First-principles data

r²SCAN gives the As_{Se} defect (site 3 of 8) in Zr2SnPtSe8 (P3m1, no. 156) (substituted fraction x = 1/32) (remark: doubtful: it includes the strain energy of another functional's geometry) an energy of substitution of 2.14 eV.
HSE06 gives La substituting for Th in K2SrThSe4 (P2/m) (1 in 4) an energy of substitution of 1.61 eV.
PBEsol gives P substituting for S (next to 3 Al and 1 Zn) in ZnAl5S8 (F-43m) (1 in 32) (remark: doubtful) an energy of substitution of 0.63 eV.
PBEsol gives Nb substituting for Mg (4-fold site) in Mg2SiO4 (Cmc21) (1 in 12) an energy of substitution of 5.45 eV.
r2SCAN+SOC predicts that Ba substituting for Sr in SrNbNO2 (P4mm) (1 in 8) has an energy of substitution of 0.09 eV.
r2SCAN+rVV10 predicts that the As_{Sn} defect (site 1 of 2) in La12InSn3 (P4/mmm, no. 123) (substituted fraction x = 1/6) has an energy of substitution of -0.35 eV.
r²SCAN gives the Fe_{Mn} defect in Mn2Ni5Si (Pbam, no. 55) (substituted fraction x = 1/8) an energy of substitution of 0.59 eV.
HSE06 gives the Sn_{In} defect (10-fold site) in BaIr2In9 (P6/mmm, no. 191) (substituted fraction x = 1/18) an energy of substitution of 0.34 eV.
HSE06 gives the Si_{P} defect in NaHgPO4 (Cmcm, no. 63) (substituted fraction x = 1/4) (remark: doubtful: it includes the strain energy of another functional's geometry) an energy of substitution of 2.08 eV.
r²SCAN gives the Si_{Ge} defect in Fe6BGe2 (P-62m, no. 189) (substituted fraction x = 1/6) an energy of substitution of -0.70 eV.
LDA gives Zn substituting for Si in β-ZrSi (Cmcm) (1 in 12) (remark: doubtful: it includes the strain energy of another functional's geometry) an energy of substitution of 0.98 eV.
HSE06 gives O substituting for P in In3NP2 (I-4m2) (1 in 10) an energy of substitution of -1.25 eV.